Simulation summary

With r2SCAN, we obtain for a neutral Ag vacancy (4-fold site) in BaAg2Al2 in P4/nmm (30-atom cell, from the pure elements) a formation enthalpy of 0.3 eV.
Calculations on Zr3GeSi in C2/m with r²SCAN+SOC yield a N(E) within ~0.4 eV of E_F of 0.684 states/eV per atom.
With r2SCAN, we obtain for the (110) face of TiW8 in I4/mmm (film thickness 6.7 Å) a N(E) within ~0.2 eV of E_F of 0.851 states/eV per atom.
Calculations on HfTaSi in Ima2 with PBEsol yield a θ_D from the mean sound velocity of 403.0 K.
With HSEsol, we obtain for the (100) face of ordered Cd0.8Hg0.2Se0.2Te0.8 in Imm2 (film thickness 6.8 Å) a calculated direct band gap of 1.976 eV.
Calculations on CrSeBr in P3m1 with optB86b-vdW+U yield a largest atomic spin magnetic moment of 3.407 μB.
With MS-B86bl, we obtain for bismuth on the cobalt site in Mn2CoGe in F-43m (on 1 of 8 sublattice sites) (remark: doubtful: the run may have ended in a false, metastable or unconverged electronic or spin state) a N(E) within ~0.4 eV of E_F of 0.727 states/eV per atom, a spin polarisation in the vicinity of the Fermi level of -20.38 %, a total spin magnetic moment of the cell of 60.01 μB and a largest atomic spin magnetic moment of 3.662 μB.
With HSE06, we obtain for Cd substituting for In (14-fold site) in SrSc2In3 in P4/mmm (1 in 12) a N(E) within ~0.4 eV of E_F of 0.506 states/eV per atom.